Calculated properties

Compound  Symmetry  Case  Method  Result
FeIrPdMn  I-4m2  -  PBEsol+DMFT  largest lasting moment of a d shell in the paramagnet 3.379 μB; largest instantaneous moment of a d shell 3.596 μB
Co5Mn2  C2/m  in the unit cell of Co5Pd2  PBEsol+DMFT  largest lasting moment of a d shell in the paramagnet 3.048 μB; largest instantaneous moment of a d shell 3.362 μB
iron disilicide (FeSi2)  Fm-3m  (111) plane strained biaxially by +0.5%  PBEsol+DMFT  largest lasting moment of a d shell in the paramagnet 0.299 μB; largest instantaneous moment of a d shell 1.604 μB; mass enhancement of the quasiparticles 1.343
MgNi2O3  C2/m  -  PBEsol+DMFT  largest lasting moment of a d shell in the paramagnet 1.889 μB; largest instantaneous moment of a d shell 1.917 μB